{"formula": "orthorhombic BiLi9Sb2", "sg": "Immm", "case": "-0.75% biaxial strain in the (001) plane", "xc": "DD-r2SCANH", "theoretical smallest direct gap [eV]": 1.568}
{"formula": "orthorhombic CdS2Se2Zn3", "sg": "Cmm2", "xc": "SOGGA11-X", "theoretical smallest direct gap [eV]": 4.258}
{"formula": "Ge4SeF6", "sg": "R3", "xc": "r2SCAN+rVV10", "theoretical smallest direct gap [eV]": 2.936}
{"formula": "monoclinic Cl6GaSc", "sg": "C2", "xc": "GW (G0W0 from HSE06)", "theoretical smallest direct gap [eV]": 6.595, "median energy of the optical transitions [eV]": 12.32}
{"formula": "monoclinic BaCaO6Ti2", "sg": "Cm", "case": "on the lattice of BaSrTi2O6", "xc": "HSEsol", "theoretical smallest direct gap [eV]": 3.861}
{"formula": "rhombohedral CuNSTi", "sg": "R-3m", "case": "at 16 GPa", "xc": "mBEEF", "theoretical smallest direct gap [eV]": 0.954}
{"formula": "K2CaPbCl6", "sg": "Fm-3m", "xc": "r²SCAN", "theoretical smallest direct gap [eV]": 4.781}
{"formula": "BaSrTl4O4", "sg": "P2/m", "xc": "HSE06", "theoretical smallest direct gap [eV]": 2.404, "hole mass (harmonic mean over directions) [m_e]": 0.556}
{"formula": "In7P3As3Sb", "sg": "Imm2", "case": "+3.38% shear strain between [100] and [001]", "xc": "evGW@r2SCAN", "theoretical smallest direct gap [eV]": 0.497}
{"formula": "tetragonal Mg3O6Sn2Zn", "sg": "P4mm", "case": "at 4.5 GPa", "xc": "HSE06+D3", "theoretical smallest direct gap [eV]": 2.481}
{"formula": "monoclinic C3H9Br2ISe", "sg": "C2/c", "xc": "AM05", "theoretical smallest direct gap [eV]": 2.353}
{"formula": "monoclinic Al3As6Ga4InSb2", "sg": "Cm", "xc": "HSE06", "theoretical smallest direct gap [eV]": 0.959}